Calculated properties

diamond cubic Si (space group Fd-3m), Al on Si's site next to Pt on Si's site, charge 0, spin 1/2, about C1 symmetry, nucleus: Si with 1 Pt at 2.34 Å and 3 Si at 2.34 to 2.39 Å, 4.02 Å from the atom with the most spin
functional: r2SCAN on HSE06 geometries
remark: the isotropic part lacks core polarization
isotropic HFCC of ²⁹Si: -26.3 MHz
silicon-29 dipolar hyperfine coupling constant (A∥ − A_iso)/2: -8.44 MHz